DFT results

Task: estimate the r²SCAN+U result for the (1 1 2) surface of orthorhombic FeGaO<sub>3</sub>.
Answer: γ<sub>surf</sub> 1.40 J/m²

Task: estimate the r2SCAN result for the (0 1 0) surface of NbV<sub>2</sub>S in Cmcm, no. 63.
Answer: γ<sub>surf</sub> 1.90 J/m²

Task: estimate the r2SCAN result for the (0001) surface of Mn<sub>3</sub>CuGa<sub>2</sub> in P-3m1, no. 164.
Answer: γ<sub>surf</sub> 1.37 J/m²

Task: estimate the r2SCAN result for the (11-26) surface of Al<sub>6</sub>WO<sub>12</sub> in R-3, no. 148.
Answer: γ<sub>surf</sub> 1.66 J/m²

Task: estimate the r²SCAN+rVV10 result for the (421) surface of Bi2Mg8Te5 in C2.
Answer: γ<sub>surf</sub> 0.49 J/m²

Task: estimate the r2SCAN result for the (1 1 -2) surface of ScMoO<sub>4</sub>F in C2/c, no. 15.
Answer: γ<sub>surf</sub> 0.54 J/m²

Task: estimate the r2SCAN result for the (10-1) surface of MoMnC in P21/c.
Answer: γ<sub>surf</sub> 2.25 J/m²

Q: What does r²SCAN+rVV10 give for the (11-26) surface of Sb<sub>2</sub>Te<sub>2</sub>S in R-3m, no. 166 (remark: perhaps lowered by a distortion)?
A: The γ<sub>surf</sub> is 0.39 J/m².

Q: What does r2SCAN give for the (11-21) surface of Mg2SiO4 in P-3m1 (remark: perhaps lowered by a distortion)?
A: The γ<sub>surf</sub> is 1.70 J/m².

Task: estimate the r2SCAN result for the (1 1 2) surface of Mn<sub>4</sub>Ir<sub>3</sub>Ge in Pmmm, no. 47.
Answer: γ<sub>surf</sub> 1.68 J/m²

Task: estimate the r2SCAN result for the (0001) surface of ZnWN<sub>2</sub> in R3m, no. 160 (remark: may be polar).
Answer: γ<sub>surf</sub> 1.69 J/m²

Task: estimate the r2SCAN result for the (0 1 2) surface of TaIrSi in Pnma, no. 62.
Answer: γ<sub>surf</sub> 2.64 J/m²